When a Vac_O center in α-alumina (charge +1, spin 1/2, about C2 symmetry, nucleus: O with 4 Al at 1.87 to 1.96 Å, 3.25 Å from the atom with the most spin, mean of 2 alike) is calculated with DD-PBE0 on HSE06 geometries, the isotropic ¹⁷O hyperfine constant A_iso is -24.4 MHz, the anisotropic ¹⁷O hyperfine coupling constant b (A∥ = a + 2b) is -4.64 MHz, the C_Q(¹⁷O) is 2.66 MHz and the spin-up minus spin-down electron count in the atom's Voronoi cell is 0.038 electrons. We ran DD-PBE0 on HSE06 geometries on Fe on Zr's site in monoclinic ZrO2 (space group P21/c) (charge 0, spin 2, about C1 symmetry, nucleus: O with 1 Fe at 1.88 Å and 2 Zr at 2.10 Å, 1.88 Å from the atom with the most spin) (remark: the ground state is unsure) and found that its isotropic ¹⁷O hyperfine constant A_iso is -4.50 MHz, its anisotropic ¹⁷O hyperfine coupling constant b (A∥ = a + 2b) is 3.63 MHz, its C_Q(¹⁷O) is -5.79 MHz and its spin-up minus spin-down electron count in the atom's Voronoi cell is -0.018 electrons. We ran r2SCAN on HSE06 geometries on the O_i–O_i pair in monoclinic hafnium oxide (space group P21/c) (charge +1, spin 1/2, about C1 symmetry, nucleus: O with 3 Hf at 2.05 to 2.11 Å and 1 O at 2.25 Å, 2.25 Å from the atom with the most spin) (remark: in a test radical the isotropic part was over 25% off the all-electron value) and found that its isotropic ¹⁷O hyperfine constant A_iso is -29.5 MHz and its anisotropic ¹⁷O hyperfine coupling constant b (A∥ = a + 2b) is -21.1 MHz. When As on Si's site next to B on Si's site in α-quartz SiO2 (space group P3221) (charge -1, spin 1/2, about C1 symmetry, nucleus: O with 1 B at 1.46 Å and 1 Si at 1.60 Å, 3.9 Å from the atom with the most spin) is calculated with PBEsol on HSE06 geometries (remark: this charge is never the stable one), the isotropic ¹⁷O hyperfine constant A_iso is -4.38 MHz, the anisotropic ¹⁷O hyperfine coupling constant b (A∥ = a + 2b) is -6.16 MHz, the C_Q(¹⁷O) is -5.38 MHz and the spin-up minus spin-down electron count in the atom's Voronoi cell is 0.036 electrons. When a Mn_Ga center in IGZO (InGaZnO4) (space group P2/m) (Ga and Zn ordered in rows, charge 0, spin 2, about Cs symmetry, nucleus: O with 1 Ga at 1.87 Å, 1 Mn at 1.97 Å and 1 Zn at 1.98 Å, 1.97 Å from the atom with the most spin, mean of 2 alike) is calculated with DD-PBE0 on HSE06 geometries, the isotropic ¹⁷O hyperfine constant A_iso is -7.17 MHz, the anisotropic ¹⁷O hyperfine coupling constant b (A∥ = a + 2b) is -0.48 MHz, the C_Q(¹⁷O) is 4.23 MHz and the spin-up minus spin-down electron count in the atom's Voronoi cell is 0.059 electrons. We ran HSE06 on the Vac_Zn–F_O pair in zincite (zinc oxide) (charge +1, spin 1, about Cs symmetry, nucleus: O with 3 Zn at 2.00 to 2.02 Å, with the most spin, mean of 2 alike) and found that its isotropic ¹⁷O hyperfine constant A_iso is -26.8 MHz, its anisotropic ¹⁷O hyperfine coupling constant b (A∥ = a + 2b) is -62.4 MHz, its C_Q(¹⁷O) is -13.3 MHz, its η is 0.00, its spin-up minus spin-down electron count in the atom's Voronoi cell is 0.855 electrons and its s contribution to the site's PAW-sphere spin magnetisation is 0.013 electrons. We ran r2SCAN on HSE06 geometries on a La_Hf center in ordered Hf0.5Zr0.5O2 (space group Pc) (polar orthorhombic phase, Hf and Zr in alternate (001) planes, charge 0, spin 1/2, about C1 symmetry, nucleus: O with 1 Hf at 2.02 Å, 1 Zr at 2.15 Å, 1 O at 2.28 Å and 1 La at 2.51 Å, 2.28 Å from the atom with the most spin) (remark: a lower, rearranged state exists; the defect's images may have set the spin's place; in a test radical the isotropic part was over 25% off the all-electron value) and found that its isotropic ¹⁷O hyperfine constant A_iso is -63.0 MHz and its anisotropic ¹⁷O hyperfine coupling constant b (A∥ = a + 2b) is -61.1 MHz.